DFT results

| crystal | space group | case | theory | e²Qq/h (¹⁴N) [MHz] | atomic spin population (Voronoi partitioning) [electrons] |
|---|---|---|---|---|---|
| 2H-aluminum nitride | - | Y_Al defect, charge +1, spin 1/2, about Cs symmetry, nucleus: N with 4 Al at 1.85 to 1.91 Å, 2.78 Å from the atom with the most spin, mean of 2 alike | r²SCAN on HSE06 geometries | 0.17 | 0.071 |
| wurtzite GaN | P63mc | Be on Ga's site next to interstitial F, charge -1, spin 1/2, about Cs symmetry, nucleus: N with 4 Ga at 1.92 to 1.97 Å, 2.75 Å from the atom with the most spin, mean of 2 alike | r²SCAN on HSE06 geometries | -0.68 | 0.018 |